Simulation summary

## hydroxylated (101) face of α-cristobalite SiO$_2$ with 4.9 OH nm⁻² present as single silanols, band of the Si-O stretch of OH bonded to Si (mixed with the bend of OH bonded to Si; motion of the slab's own bonds; 5 modes per cell) at the reacting site before the step O-H* + HfBr4 → O-HfBr3* + HBr, A$_{cell}$ = 1.6 nm²
r2SCAN+rVV10 results
remark: such values missed their lab check in r2SCAN+rVV10
position of the band's lowest-lying mode in the harmonic approximation: 889 cm-1
highest harmonic normal-mode frequency within the band: 953 cm-1
harmonic frequency (E ⊥ surface): 925 cm-1
infrared absorption wavenumber (harmonic approx., in-plane field): 911 cm-1

## Si(100)-(2×1), with one Cl on each dimer atom, band of the Si-Cl stretch of Cl bonded to Si (mixed with the motion of the slab's own bonds; the lower in wavenumber of 2 such; 7 modes per cell), 1.2 nm² cell
r2SCAN+rVV10 results
position of the band's lowest-lying mode in the harmonic approximation: 529 cm-1
highest harmonic normal-mode frequency within the band: 553 cm-1

## β-Si$_3$N$_4$(0001) functionalized with NH$_2$ at 6.0/nm² and NH at 6.0/nm², band of the C-O stretch of CO bonded to Mo (the lower in wavenumber of 2 such; 4 modes per cell) at the reacting site after the step Mo(CO)6 → Mo(CO)5* + CO, A$_{cell}$ = 1.5 nm²
r2SCAN+rVV10 results
remark: such values missed their lab check in r2SCAN+rVV10; the product may have lower forms
position of the band's lowest-lying mode in the harmonic approximation: 1974 cm-1
highest harmonic normal-mode frequency within the band: 2030 cm-1